{"compound": "c-In2O3", "system": "V_{In}-N_{O} pair, charge +4, C1 symmetry, local vibrational mode: the highest of 6 found about its light atoms", "method": "HSE06 at r²SCAN's lattice", "remark": "its lab check passed, but had no case like this; further local modes may be missing", "harmonic wavenumber ν̃ [cm⁻¹]": 1574}
{"compound": "monoclinic HfO2", "space_group": "P2_1/c", "system": "N_{i}-N_{i} pair, charge 0, C1 symmetry, local vibrational mode: the only one, mainly a stretch of N-N", "method": "PBEsol at r²SCAN's lattice", "remark": "its lab check passed, but had no case like this", "harmonic wavenumber ν̃ [cm⁻¹]": 1954}
{"compound": "α-cristobalite SiO2(101) with 4.9 single silanols per nm²", "system": "band of the bend of OH bonded to Hf and Si (mixed with the Si-O stretch of OH bonded to Si; motion of the slab's own bonds; one mode per cell) at the reacting site after the step O-H* + Hf(OMe)4 → O-Hf(OMe)3* + MeOH, 1.6 nm² cell", "method": "rev-vdW-DF2", "remark": "such values missed their lab check in r2SCAN+rVV10; the product may have lower forms", "band position (harmonic approximation) [cm⁻¹]": 941}
{"compound": "InGaZnO4", "space_group": "P2/m", "system": "N_{O}-N_{O} pair, Ga and Zn ordered in rows, charge +3, C1 symmetry, local vibrational mode: the only one found about its light atoms, mainly a stretch of N-N", "method": "PBEsol at r²SCAN's lattice", "remark": "its lab check passed, but had no case like this; further local modes may be missing", "harmonic wavenumber ν̃ [cm⁻¹]": 1839}
{"compound": "gaseous B(O)H⁺", "system": "doublet, cation of: hydridooxoboron", "method": "ωB97X-D3(BJ)", "ω_1 (harmonic, 4 modes in ascending order) [cm⁻¹]": 651, "ω_2 (harmonic, 4 modes in ascending order) [cm⁻¹]": 740, "ω_3 (harmonic, 4 modes in ascending order) [cm⁻¹]": 1484, "ω_4 (harmonic, 4 modes in ascending order) [cm⁻¹]": 2849}
{"compound": "clean Si(001)-2×1", "system": "band of the bend of SiH bonded to three Si (2 modes per cell) at the reacting site after the step NH3(g) → NH2* + H* (at the two atoms of one dimer (bare Si and bare Si)), 2.4 nm² cell", "method": "r²SCAN+rVV10", "remark": "the product may have lower forms", "intensity-weighted average harmonic wavenumber [cm⁻¹]": 619, "harmonic wavenumber after deuteration (H → D) [cm⁻¹]": 456}
{"compound": "α-Al2O3", "space_group": "R-3c", "system": "C_{O} defect, charge -1, C2 symmetry, local vibrational mode: the 2nd highest of 2", "method": "RPBE at r²SCAN's lattice", "remark": "its lab check passed, but had no case like this; may lie within the host's longitudinal optical band", "harmonic wavenumber ν̃ [cm⁻¹]": 882}
{"compound": "GaAs", "system": "Si_{Ga}-Si_{As} pair, charge 0, C3v symmetry, local vibrational mode: the 3rd highest of 4, 2-fold degenerate", "method": "RPBE at r²SCAN's lattice", "harmonic vibrational frequency (64-site supercell, single k-point) [cm⁻¹]": 361}
{"compound": "H/Ge(001)-(2×1) (fully covered apart from the reacting sites)", "system": "band of the antisymmetric Ge-H stretch of GeH3 bonded to Ge (2 modes per cell) at the reacting site before the step GeH3* → GeH* + H2(g) (at the two atoms of one dimer (Ge-GeH3 and Ge-H)), cell area 2.6 nm²", "method": "PBEsol", "intensity-weighted average harmonic wavenumber [cm⁻¹]": 2084}
{"compound": "TiN(111), with a full layer of NH in the places of the next N", "system": "band of the bend of NH bonded to three Ti (mixed with the skeletal bend at NH bonded to three Ti; the 3rd highest in wavenumber of 3 such; 17 modes per cell), cell area 0.9 nm²", "method": "r²SCAN+rVV10", "remark": "such values missed their lab check in r2SCAN+rVV10; an idealized termination", "intensity-weighted average harmonic wavenumber [cm⁻¹]": 497, "harmonic wavenumber after deuteration (H → D) [cm⁻¹]": 353}
{"compound": "(2×1)-reconstructed Si0.25Ge0.75(001) surface terminated with hydrogen except at the reaction site", "system": "gain peak (mostly the symmetric Si-H stretch of SiH3 bonded to Si) in the infrared difference spectrum (after less before, reacting groups only, field normal to the surface, 20 cm-1 line width) of the step Si2H6(g) → SiH3* + SiH3* (at the two atoms of one dimer (bare Si and bare Si)), cell area 2.5 nm²", "method": "r²SCAN+rVV10", "remark": "the product may have lower forms", "band position (harmonic approximation) [cm⁻¹]": 2198}
{"compound": "β-Si3N4(0001) with 6.0 NH2/nm² and 6.0 NH/nm²", "system": "band of the antisymmetric N-H stretch of weakly hydrogen-bonded NH2 bonded to Si (one mode per cell) at the reacting site after the step N-H* + SiH3(NiPr2) → N-SiH3* + HNiPr2, cell area 1.5 nm²", "method": "r²SCAN+rVV10", "remark": "such values missed their lab check in r2SCAN+rVV10; the product may have lower forms", "band position (harmonic approximation) [cm⁻¹]": 3600, "harmonic wavenumber after deuteration (H → D) [cm⁻¹]": 2653}
{"compound": "AlN(10-10) with 1 ML NH2 atop surface Al and 1 ML H atop surface N (one per site)", "system": "band of the bend of NH bonded to Al and Hf (the higher in wavenumber of 2 such; one mode per cell) at the reacting site after the step N-H* + Hf(NEtMe)4 → N-Hf(NEtMe)3* + HNEtMe, cell area 0.9 nm²", "method": "PBEsol", "remark": "the product may have lower forms", "band position (harmonic approximation) [cm⁻¹]": 921}
{"compound": "ZnO(10-10) (wurtzite, hydroxylated, terminal OH 3.0/nm², bridging OH 3.0/nm², H2O 3.0/nm²)", "system": "band of the bend of OH bonded to three Zn (the higher in wavenumber of 2 such; 4 modes per cell), cell area 1.3 nm²", "method": "rev-vdW-DF2", "remark": "such values missed their lab check in r2SCAN+rVV10", "intensity-weighted average harmonic wavenumber [cm⁻¹]": 1068}
{"compound": "gaseous HONO", "system": "name: nitrous acid", "method": "ωB97X-D3(BJ)", "ω_1 (harmonic, 6 modes in ascending order) [cm⁻¹]": 689, "ω_2 (harmonic, 6 modes in ascending order) [cm⁻¹]": 708, "ω_3 (harmonic, 6 modes in ascending order) [cm⁻¹]": 966, "ω_4 (harmonic, 6 modes in ascending order) [cm⁻¹]": 1370, "ω_5 (harmonic, 6 modes in ascending order) [cm⁻¹]": 1761, "ω_6 (harmonic, 6 modes in ascending order) [cm⁻¹]": 3640}
{"compound": "bare Ru(0001)", "system": "band of the in-plane vibration of H bonded to three Ru (the higher in wavenumber of 2 such; one mode per cell) at the reacting site before the step Et* + H* → C2H6 (earlier: C2H6 dissociates at a bond to H), 1.0 nm² cell", "method": "rev-vdW-DF2", "remark": "such values missed their lab check in r2SCAN+rVV10", "band position (harmonic approximation) [cm⁻¹]": 873}